Simulation summary

When a C atom (in CH5InN; bonded to 3 H and In) of the adsorbed product of the step O-InMe2* + NH3 → O-InMe(NH2)* + CH4 (earlier: InMe3 binds at O-H and loses Me as CH4) on α-cristobalite SiO2(101) with 4.9 single silanols per nm² (coverage 0.61 per nm²) is calculated with HSE06 ΔSCF on r2SCAN+rVV10 geometries (remark: not checked against measurements; the product may have lower forms), the C 1s XPS chemical shift vs. gas-phase In(CH3)3 (C bonded to 3 H and In) is 0.76 eV.